InGa4As5 (Imm2) by DFT-PBE → atomic volume 25 Å³/atom